Calculated properties

monoclinic Zr<sub>3</sub>CoSi<sub>3</sub> (C2/m, #12) was studied in DFT (r2SCAN), where its average volume per atom equals 16.5 A^3/atom.